DFT results

## intermediate in the gas-phase ligand-exchange reaction WF₆ + AlCl₃ → WClF₅ + AlCl₂F, singlet spin state, old bonds retained alongside the new
ωB97X-D3(BJ) results
r_W–F (bond cleaved in the reaction): 2.12 Å
W-F Mayer bond order (bond broken by the reaction): 0.42
r_Al–Cl (bond cleaved in the reaction): 2.22 Å
Al-Cl Mayer bond order (bond broken by the reaction): 0.74
W–Cl separation for the bond created by the reaction: 2.60 Å
W-Cl MBO (bond formed on reaction): 0.56

## gaseous InCl2(NHEt)
PBE0-D3(BJ) results
In-Cl bond length (central atom to ligand): 2.315 Å
In-N bond length (central atom to ligand): 1.999 Å
central In atomic charge from intrinsic atomic orbitals: 1.03 e
Bader partial charge on the In centre: 1.60 e

## a-InGaZnO (In:Ga:Zn = 2:2:1), In atom (bonded to 5 O; to 6 O without the defect; 3.17 Å from the defect) at interstitial H (charge -1; as a hydroxyl; nearest metals Ga at 2.6 Å, In at 2.6 Å, Ga at 2.6 Å, In at 2.7 Å and Ga at 3.1 Å)
LAK on r²SCAN geometries results
remark: such values missed their lab check, which had only other elements; a learned potential made the glass; it may ionize in a larger cell; metals trap two of the electrons, and in HSE06 such forms are almost never as stable as charge +1; the sign means little, as η is near 1
QCC C_Q for In-115: -112 MHz

## orthorhombic ScAlGe (Cmcm), r2SCAN-relaxed structure, a < c < b
PBEsol results
average Fermi velocity: 6.09 ×10⁵ m/s

## H-covered Si(110), reaction H* + H* → H2(g) (recombinative desorption) at two top atoms that surface each other across a trough (Si-H and Si-H), 1.25 nm² cell
transition-state theory on rev-vdW-DF2//r²SCAN+rVV10 results
remark: r2SCAN+rVV10 missed its lab check on barriers
log10(k/s⁻¹) at 400 °C: -2.5
log10(k/s⁻¹) at 600 °C: 1.5
log10(k/s⁻¹) at 800 °C: 4.0
log10(k/s⁻¹) at 1000 °C: 5.7

## low-density amorphous InGaZnO₄ (5.24 g/cm³), Zn atom (neighbours O at 1.88, 1.89, 2.03 and 2.04 Å; nearest metal In at 2.79 Å; 4.38 Å from the defect) at an O vacancy (charge +1; the missing O was bonded to 1 In, 2 Ga and 1 Zn; nearest metals Ga at 1.8 Å, Ga at 1.9 Å, In at 2.7 Å, Zn at 2.9 Å and Zn at 3.7 Å)
LAK on r²SCAN geometries results
remark: a learned potential made the glass; this form is never the stable one in HSE06
s-orbital spin population in the atom's PAW sphere: 0.002 electrons
spin-up minus spin-down p occupancy of the atom's PAW sphere: 0.002 electrons
spin-up minus spin-down d occupation in the atom's PAW sphere: 0.001 electrons

## Σ13 [001] STGB with a (510) boundary plane in FCC Au
r2SCAN results
remark: not checked against measurements
W_sep (to plain, relaxed crystal faces): 1.76 J/m^2
single-crystal cleavage work parallel to the boundary planes: 2.17 J/m^2

## an adlayer of atomic N on Al-terminated θ-CuAl2(001), 1.46 nm² cell
r²SCAN+rVV10//rev-vdW-DF2 results
remark: not checked against measurements; the surface itself rearranges
integral formation energy per adsorbate at 10.9 nm⁻², referred to gaseous N₂: -1.89 eV
integral formation energy per adsorbate at 13.7 nm⁻², referred to gaseous N₂: -1.64 eV

## first transition state in the aqueous cleavage of the Si-H bond of Si(SiH3)F2-H (a cluster model of silicon) by HF2⁻, 3 further explicit waters, etchant at 1 mol/L, associative path; at this point: Si-F forms
B3LYP-D4/C-PCM results
Si–H distance to the leaving group: 1.468 Å
magnitude of the unstable-mode frequency: 73 cm-1
forming Si–F bond distance: 2.278 Å
angle of the bond being formed to the leaving-group bond: 79 degrees

## an O vacancy holding one H in amorphous In-Ga-Zn oxide (In:Ga:Zn = 3:1:1), charge +1, with H bonded to Ga at 1.59 Å, In at 2.32 Å, and 2.34 Å from the nearest O
r2SCAN results
remark: a learned potential made the glass; this method's wavenumbers just missed their lab check
highest harmonic vibrational frequency of H: 1808 cm-1
net Bader charge of H: -0.44 e

## 4H-SiC(0001) surface with each topmost Si atom terminated by one H atom, etch step (*C)3SiH + HF(g) + H2O(g) → (*C)3SiF + H2(g) + H2O(g) (HF replacing H, with H2O as the proton's relay), periodic slab with a lateral area of 0.98 nm²
HSE06-D3(BJ)//r²SCAN+rVV10 results
remark: r2SCAN+rVV10 missed its lab check on barriers; on the hexagonally stacked one of this polytype's two terraces
intrinsic activation barrier (referenced to the adsorbed reactants): 1.51 eV
energy of the transition state with respect to the infinitely separated reactants: 0.87 eV
reverse activation energy relative to the adsorbed products: 2.32 eV

## the aqueous oxidation of the Si-Ge bond of SiH(GeH3)(OH)-GeH3 (a cluster model of SiGe) by HO2⁻, 3 further explicit waters, etchant at 1 mol/L, multistep oxidation
LC-ωPBE-D3(BJ)/SMD//B3LYP-D4 results
remark: this method missed its lab check; the change with temperature is unreliable; ωB97M-V's barriers for Ge and SiGe are far above those from measured etch rates
log10 of the Eyring rate constant per bond (s⁻¹) at 80 °C and 1 M etchant: 4.7